We ran PBEsol on rescaled r2SCAN geometries on H trapped at a vacancy of Ti in TiSi2 (Fddd) (H next to 2 Si and 1 Ti) (remark: not checked against measurements) and found that its ZPE-uncorrected E$_{bind}$(H_i–vacancy) with attraction taken as positive is 0.22 eV and its trapping energy of interstitial hydrogen at the vacancy (positive if trapping is favourable, including r2SCAN zero-point energy) is 0.25 eV.
When H bound to the P vacancy in hexagonal MoP (P$\bar{6}$m2) (H coordination: 3 Mo + 1 P) is calculated with PBEsol on rescaled r2SCAN geometries (remark: not checked against measurements), the ZPE-uncorrected E$_{bind}$(H_i–vacancy) with attraction taken as positive is 0.85 eV and the trapping energy of interstitial hydrogen at the vacancy (positive if trapping is favourable, including r2SCAN zero-point energy) is 0.93 eV.
When H bound to the Al vacancy in tetragonal NbAl$_{3}$ (I4/mmm) (energetically preferred site on the aluminum sublattice, hydrogen adjacent to 2 Nb and 2 Al) is calculated with PBEsol on rescaled r2SCAN geometries (remark: not checked against measurements; it has a very soft mode at the vacancy, so its vibrations are rough), the trapping energy of interstitial hydrogen at the vacancy (positive if trapping is favourable, including r2SCAN zero-point energy) is 0.89 eV.
We ran r²SCAN on H trapped at a vacancy of N in Nb2N (P-31m) (the lowest of the inequivalent N sites, H next to 6 Nb) (remark: not checked against measurements) and found that its ZPE-uncorrected E$_{bind}$(H_i–vacancy) with attraction taken as positive is 0.61 eV and its E$_{b}$ of interstitial H to the vacancy (with ZPE, E$_{b}$ > 0 for attraction) is 0.60 eV.
We ran r2SCAN+rVV10 on rescaled r2SCAN geometries on vacancy-trapped hydrogen in hexagonal Zr (P6$_{3}$/mmc) (H coordinated by 3 Zr) and found that its ZPE-uncorrected E$_{bind}$(H_i–vacancy) with attraction taken as positive is 0.28 eV and its trapping energy of interstitial hydrogen at the vacancy (positive if trapping is favourable, including r2SCAN zero-point energy) is 0.29 eV.
We ran RPBE on rescaled r2SCAN geometries on H trapped at a vacancy of Si in Ni2Si (Pnma) (H next to 5 Ni) (remark: not checked against measurements) and found that its ZPE-uncorrected E$_{bind}$(H_i–vacancy) with attraction taken as positive is 1.04 eV and its trapping energy of interstitial hydrogen at the vacancy (positive if trapping is favourable, including r2SCAN zero-point energy) is 1.05 eV.
We ran PBEsol on rescaled RPBE geometries on vacancy-trapped hydrogen in cubic Ni (Fm$\bar{3}$m) (ferromagnetic state, H–Ni coordination number 5) and found that its ZPE-uncorrected E$_{bind}$(H_i–vacancy) with attraction taken as positive is 0.27 eV and its H–vacancy binding energy (relative to interstitial H, positive for attraction, including RPBE zero-point energy) is 0.28 eV.
We ran r2SCAN+rVV10 on rescaled r2SCAN geometries on H bound to the Al vacancy in cubic Mo$_{3}$Al (Pm$\bar{3}$n) (H coordinated by 3 Mo) (remark: not checked against measurements) and found that its ZPE-uncorrected E$_{bind}$(H_i–vacancy) with attraction taken as positive is 0.95 eV and its trapping energy of interstitial hydrogen at the vacancy (positive if trapping is favourable, including r2SCAN zero-point energy) is 1.00 eV.